DFT results

ordered SiS0.5Se1.5 [Cm] by LDA => calculated band gap 1.8 eV